Computed values

- LaFeGa3 (Pm-3m): DFT-r2SCAN (remark: metallic, and in good metals electrons carry most of the heat) Pugh's ratio B/G 1.61, longitudinal wave velocity 4.56 km s⁻¹, transverse elastic wave velocity vt 2.66 km s⁻¹, mean sound velocity vm 2.95 km s⁻¹, characteristic Debye temperature Θ 325 K, minimum lattice thermal conductivity 0.75 W/m·K
- CaSe (calcium monoselenide) (P6_3/mmc): r2SCAN+rVV10 hull distance 79 meV atom⁻¹, atomisation energy per atom 4.72 eV per atom, crystallographic density Dx 3.78 g/cm³ [measured: CaSe (Fm-3m): cohesive energy 776 kJ/mol (heats of formation), density 3.82 g/cm³]